DFT results

rhombohedral Be2HgS4Zn (space group R3m) | PET-MAD-S 1.6+D3(BJ) (machine-learned potential) | lowest optical phonon at the zone centre (negative if imaginary) 29.19 cm⁻¹
CuMnAs (space group P4/nmm), -3% biaxial strain in the (001) plane, other dimensions held | r2SCAN (remark: not the ground state; doubtful: it relaxed to a cell whose proportions differ from the given one's by over 8%) | lowest optical phonon at the zone centre (negative if imaginary) 68.81 cm⁻¹
tetragonal Ni5RuSn2 (space group I4/mmm) | PBEsol | lowest optical phonon at the zone centre (negative if imaginary) 66.21 cm⁻¹
trigonal Al2LaSi2 (space group P-3m1) | PBEsol | lowest optical phonon at the zone centre (negative if imaginary) 133.2 cm⁻¹
trigonal F6PdRb2 (space group P-3m1), on the lattice of K2PdF6 | r2SCAN | lowest optical phonon at the zone centre (negative if imaginary) 98.44 cm⁻¹ | mean electronic relative permittivity 2.626 | long-wavelength refractive index (mean over directions) 1.621 | birefringence (extraordinary less ordinary index) -0.043
VMo6 (space group R-3m) | PET-OMat-S (machine-learned potential) | lowest optical phonon at the zone centre (negative if imaginary) 167.1 cm⁻¹
In2AlPSb2 (space group I-4m2) | LDA | lowest optical phonon at the zone centre (negative if imaginary) 49.84 cm⁻¹
VPt2S3Se3 (space group P3m1) | r2SCAN+rVV10 | lowest optical phonon at the zone centre (negative if imaginary) -61.75 cm⁻¹
BaIr2Cu (space group R3m) | r2SCAN | lowest optical phonon at the zone centre (negative if imaginary) 48.55 cm⁻¹
monoclinic ClN3Pb (space group P2_1/m), +2.4% uniaxial strain along [001], other dimensions held | r2SCAN | lowest optical phonon at the zone centre (negative if imaginary) 20.61 cm⁻¹ | mean electronic relative permittivity 4.787 | long-wavelength refractive index (mean over directions) 2.188
rhombohedral Br2HK (space group R-3m) | r2SCAN | lowest optical phonon at the zone centre (negative if imaginary) 54.83 cm⁻¹
orthorhombic In3Zr5 (space group Cmmm), on the lattice of Ti5In3 | PBEsol | lowest optical phonon at the zone centre (negative if imaginary) 76.65 cm⁻¹